Simulation summary

We ran HSE06 ΔSCF on r2SCAN geometries on Ga on Ge's site next to interstitial O in diamond-cubic Ge (Fd-3m) (at the measured lattice, charge -1, atom: O with 2 Ge at 1.79 to 1.81 Å, part of the defect) (remark: such values missed their lab check; one k-point can split like atoms by about 0.3 eV) and found that its O 1s core-level shift with respect to the oxygen interstitial in the 0 charge state is -0.32 eV.